Calculated properties

MACE-MPA-0+D3(BJ) (machine-learned potential) predicts that Zn₄GeSi₃N₈ (P4̄) has a formation enthalpy of -0.78 eV/atom. MACE-MPA-0 (machine-learned potential) predicts that Sn₂SeTe (Cm) (uniaxial strain ∥ [001]: +1.5%, transverse dimensions constant) has a strain energy of 1.115 meV atom⁻¹ and a σ (uniaxial, tension positive) of 0.772 GPa. AM05 gives TaSiC₂ (P3m1) (remark: doubtful) a density of states N(E) averaged over approximately EF ± 0.4 eV of 0.188 states/eV per atom. CHGNet 0.3.0 (machine-learned potential) gives TiHfSi₂ (Pmc2₁) (-1.5% equibiaxial strain in (001)) a volume per atom of 16.0 Å³ per atom.